{"formula": "TaCu", "sg": "P-6m2", "xc": "PBEsol", "enthalpy of formation [eV atom⁻¹]": 0.26}